amorphous Ga-Zn oxide (Ga:Zn = 5:1), O atom (bonded to 2 Ga and 1 Zn; 3.14 Å from the defect) at interstitial H (charge -1; as a hydroxyl; nearest metals Ga at 2.4 Å, Ga at 2.5 Å, Zn at 2.8 Å, Ga at 2.9 Å and Ga at 3.0 Å)
functional: HSE06 on r²SCAN geometries
remark: such values missed their lab check; a learned potential made the glass; metals trap two of the electrons; includes a lasting rearrangement of the glass
C_Q (e²qQ/h) of ¹⁷O: 5.62 MHz

amorphous mixed oxide of indium, gallium and zinc in the atomic proportions 10:1:1, O atom (bonded to 3 In and 1 Ga; 3.37 Å from the defect) at an O vacancy with one H 3.6 Å away (charge -1; as H on metal; the missing O was bonded to 3 In and 1 Zn; the metals nearest to the vacant site are In at 1.7 Å, In at 2.0 Å, In at 2.3 Å, In at 3.5 Å and In at 3.9 Å)
functional: HSE06 on r²SCAN geometries
remark: such values missed their lab check; a learned potential made the glass; it may ionize in a larger cell; metals trap two of the electrons, and in HSE06 such forms are almost never as stable as charge +1
C_Q (e²qQ/h) of ¹⁷O: 3.88 MHz